Simulation summary

[r²SCAN+rVV10//rev-vdW-DF2] reaction step Ta(CH₃O)(NH)(ad) → Ta(CH₃OH)N(ad) over ε-TaN(101̄1) with nitrogen termination (remark: the same calculation in rev-vdW-DF2 missed its lab check): forward barrier Ea,fwd, referenced to the adsorbed reactant = 2.07 eV
[r²SCAN with spin–orbit coupling] Ge₂LaLi in Pnma, geometry optimized at the r²SCAN level, axis convention b < a < c: ballistic conductance per unit area across the (111) plane = 0.191 ×10¹⁵ S/m²
[rev-vdW-DF2] α-cristobalite SiO₂(101) surface with 4.9 single silanol groups per nm², ordered monolayer of the silanetriol C11H24O3Si (O-H* + R-Si(OH)3 → O-Si(OH)2R* + H2O, R = undec-10-enyl), 4.9 molecules/nm², 2 per cell (remark: the silanes aren't cross-linked): gauche defect count of the molecular tails = 0 per cell, mean molecule–substrate bond count = 1 per molecule, average Si(molecule)–O(surface) bond distance = 1.69 Å
[ωB97M-V/SMD//B3LYP-D4] aqueous cleavage of the Si-Si bond of SiH(NH2)2-SiH3 (a cluster model of silicon-rich nitride) by HF2⁻, plus 3 explicit H2O, etchant conc. 1 M, proceeding associatively (remark: this method missed its lab check; the change with temperature is unreliable; probably overstates the barrier, as another protonated group would leave first): Gibbs free energy barrier at 80 °C (largest rise from the reactants or any preceding minimum) = 57.7 kJ/mol, log10 of the Eyring rate constant per bond (s⁻¹) at 80 °C and 1 M etchant = 4.3
[DFT-r2SCAN] zinc-blende CSi, P(Si)-B(Si) associate, most favourable atomic arrangement for each defect charge (remark: not checked against measurements): V_rel (q = 0) = -8.9 Å³, (dE_f/dε_∥)_min over orientations, (001) biaxial strain, tension positive, q = 0 = 168 meV/%, largest (most positive or least negative) strain derivative of the formation energy among defect orientations, (001) biaxial tension, q = 0 = 173 meV/%, minimum ∂E_form/∂ε over orientations, uniaxial tension along [110] with lateral relaxation, charge state 0 = 87 meV/%, rate of change of the formation energy with uniaxial-stress tensile strain along [110], q = 0, highest value over orientations = 92 meV/%
[ωB97X-D3(BJ)] gaseous Sb(vinyl)Cl2, name: dichloro(vinyl)antimony: zero-point energy = 1.215 eV, lowest normal-mode frequency (harmonic) = 58 cm-1, harmonic wavenumber of the highest-frequency mode = 3219 cm-1
[LAK on r²SCAN geometries] low-density amorphous structure of InGaZnO₄ at 5.24 grams per cubic centimetre, O atom (bonded to 2 In and 1 Zn at 1.91 to 2.13 Å), non-defective cell, melt-quench realization 8 (remark: such values missed their lab check; a learned potential made the glass): ¹⁷O quadrupole coupling constant (C_Q) = 2.35 MHz
[DFT-r2SCAN] a-In–Ga–Zn–O with cation ratio In:Ga:Zn = 2:3:1, O atom (bonded to 2 In, 1 Ga and 1 Zn; 3.32 Å from the defect) at an O vacancy (charge +2; the missing O was bonded to 1 In, 1 Ga and 1 Zn; nearest metals In at 2.8 Å, Zn at 2.9 Å, Ga at 3.1 Å, In at 3.3 Å and Ga at 3.5 Å) (remark: not checked against measurements; a learned potential made the glass; includes a lasting rearrangement of the glass; without the cell's charged background, about 0.2 eV higher per unit of positive charge; with the core hole its sign may differ): initial-state chemical shift of the O 1s binding energy from its mean in the defect-free film = 0.24 eV, O 1s binding energy shift in the initial-state approximation, relative to the same atom without the defect = 0.10 eV
[r²SCAN ΔSCF on r²SCAN+rVV10 geometries] hydroxylated monoclinic HfO2(-111), with 2.3 terminal OH and 2.3 bridging OH per nm², O atom (in C9H17HfN2O3; bonded to 2 O) of the adsorbed product of the step O-Hf(C5H5)(NMe2)2* + O3 → O-Hf(C5H5)(NMe2)(NMeCH2-OOOH)* (earlier: HfCp(NMe2)3 binds at O-H and loses NMe2 as HNMe2), coverage 0.76 per nm² (remark: not checked against measurements; the product may have lower forms): initial-state part of the O 1s shift (relative to O bonded to 2 O in gaseous O3) = -4.53 eV
[DD-r²SCAN + one-dimensional multiphonon theory with HSE06 coupling] diamond cubic Si in Fd-3m, Ag on Si's site next to interstitial H, net spin 2 μB at charge 0 and 1 μB at charge -1 (remark: the spin is unsure; from an extrapolated curve; other routes probably dominate; such values missed their lab check badly, and real capture can be far faster): direct NMP hole capture cross section, 300 K, charge state -1 = 1.5e-24 cm²
[RPBE//rev-vdW-DF2] the reaction CCCHCO* → CHCO* + C2* on Mo(110) (remark: not checked against measurements): surface reaction energy ΔE, each adsorbate in its own cell = -0.71 eV
[B2GP-PLYP-D3(BJ)//ωB97X-D3(BJ)] gas-phase dissociative ionization e⁻ + RuCpH → RuH⁺ + Cp + 2 e⁻ (remark: not checked against measurements; a ground state's spin is unsure): thermodynamic energy threshold E_thr at 0 K = 12.27 eV
[r²SCAN + T-matrix and Boltzmann transport] corundum (Al₂O₃), K(Al) defect, q = -2, K relaxed off-site, no electron–phonon scattering, defect density 1e20 cm⁻³, isotropic average (remark: this method missed its lab check on dopants that give free carriers; the defect's scattering is probably a little low): κL at 200 K = 49.2 W/m-K, κL at 400 K = 21.8 W/m-K, κL at 600 K = 14.9 W/m-K
[PBEsol + Kubo-Greenwood] amorphous LiAl, melt-quenched, atoms at rest (remark: the same calculation in r2SCAN missed its lab check on glasses; a learned potential made the glass): residual resistivity ρ0 = 138 μΩ cm
[HISS] N_O defect in a-In-Ga-Zn-O with a cation ratio of In:Ga:Zn = 4:1:1, where the removed O had bonds to Ga (1.98 Å), Zn (2.05 Å) and In (2.11 and 2.21 Å) (remark: a learned potential made the glass; not checked against measurements, and a related check on crystals missed; a single hole may be bound too weakly; one site in one model; may include the glass's own relaxation): (0/−1) level's depth below the conduction band minimum = 1.37 eV, acceptor ionization energy (0/−1) = 1.84 eV
[DFT-PBEsol] monoclinic (P21/c) ZrO2 with Ca on 3.12% of the cation sites and Ta on 6.25% of the cation sites, stress-free, one quasi-random Zr29Ta2CaO64 cell (remark: not checked against measurements): computed electronic band gap (counting any defect levels) = 3.49 eV
[DFT-PBEsol] a single Cu adatom at a B step (with a triangular microfacet), with Ag in every second site of its edge, of Cu(111) (remark: the same calculation in r2SCAN+rVV10 missed its lab check on metal adatoms; the adatom is metastable, as it's lower once it enters or rearranges the surface; the added element's arrangement is assumed): adatom adsorption energy at the lower step edge, referenced to the isolated atom (negative if bound) = -3.746 eV
[r²SCAN molecular dynamics] initially bare TiN(100), then modified (N replaced by 2 O: 5.6 per nm²), recoil ejection of O from the surface, primary knock-on atom O, 0.02 Å deeper than the outermost atom, 2 O–Ti bonds to the slab, directed along the normal toward vacuum, 0.71 nm² cell, 0 K (remark: not checked against measurements): outward kinetic energy of escaped oxygen (estimated, 11.93 eV recoil) = 1.12 eV
[rev-vdW-DF2] reaction Ru(Me-amd)2* → Ru(Me-amd)* + Me-amd* on Ru(10-11), Me-amd: N,N'-dimethylacetamidinate (remark: a much lower path may exist; DFT didn't follow the whole path): Ru–N distance in the transition state, breaking bond = 2.95 Å, abs(ν_imag) at the TS, rigid slab = 124 cm-1, net charge on the adsorbate at the saddle point (Bader partitioning) = -0.77 e, ΔE_ZPE‡ for the forward reaction = -0.06 eV
[r²SCAN+rVV10//PBE0-D3(BJ)] the gas-phase reaction MoOI2 → MoI2 + O (remark: not checked against measurements): heat of reaction, ΔH, at 298 K = 655.2 kJ/mol
[DFT (LDA)] rutile-type TiO₂, (111) film clamped to the lattice of SnO2, space group Cc, the ideal rutile cell's axes a ≤ b, single domain at 0 K and fixed strain (remark: the same calculation in r2SCAN+rVV10 missed its lab check; the cell is polar, so this may be a frozen ferroelectric's response; undoped rutile TiO2 comes out much too soft): smallest principal value of the zero-frequency dielectric tensor = 39.2, intermediate principal static dielectric constant = 98.7, largest eigenvalue of the static dielectric tensor = 193
[B2GP-PLYP-D3(BJ)//ωB97X-D3(BJ)] gas-phase dissociative ionization e⁻ + GeCl(NMe2)2 → Ge(NMe2)2⁺ + Cl + 2 e⁻ (remark: not checked against measurements): thermodynamic energy threshold E_thr at 0 K = 9.52 eV
[transition-state theory on rev-vdW-DF2//r²SCAN+rVV10 (no better than guessing on published processes)] bare Mo(110) versus 4H-SiC(0001), with one OH on each top Si atom, initial uptake of MoO2Cl2 after the inhibitor (dimethylamino)trimethylsilane (100 Pa; a layer with a one-molecule gap in each cell wherever it stays), p_precursor = 10 Pa (remark: this method missed its lab check on sticking probabilities; first steps on ideal surfaces, not a film's selectivity; this approach missed its lab check on selectivity; uptake on Mo(110) may be too high; uptake on hydroxylated SiC is rough): log10(rate on Mo(110) / rate on hydroxylated SiC) at 250 °C = 9.8, log10(rate on Mo(110) / rate on hydroxylated SiC) at 400 °C = 9.0, log10(rate on Mo(110) / rate on hydroxylated SiC) at 550 °C = 8.4
[DFT-PBEsol] Pca2₁ Hf₀.₅Zr₀.₅O₂ with 3.12% Ge on the cation sites, fully relaxed at zero stress, one Zr₁₆Hf₁₅GeO₆₄ special quasirandom structure, uniform switching path that exchanges the polar and spacer layers (remark: the same calculation in r2SCAN+rVV10 missed its lab check; another path to the same state is lower; real films switch at far lower fields): forward intrinsic coercive field (maximum-slope estimate from the switching path) = 14.5 MV/cm, homogeneous-switching coercive field from the path's steepest slope, backward = 14.4 MV/cm